- SnSi5Ge6 in Pmm2, orthorhombic: GLLB-SC hole mass (harmonic mean over directions) 0.167 m_e
- BaPt5 in P6/mmm, hexagonal, (0001)-plane biaxial strain: -1%: PBE density of states within about 0.2 eV of the Fermi level 0.660 states/eV per atom, energy relative to the unstrained cell 2.868 meV/atom, mean in-plane stress, positive in tension -2.153 GPa
- Ba2Ti2Fe2As4O in I4/mmm, tetragonal, (001)-plane biaxial strain: +2.4%: rSCAN (remark: doubtful) calculated band gap 0.0 eV [measured: unstrained Ba2Ti2Fe2As4O (I4/mmm): band gap 0 eV (a metal, no gap)]
- Hg6SSe4Te in P3m1, trigonal, at the lattice parameters of Cd6SSe4Te: PBE calculated band gap 0.0 eV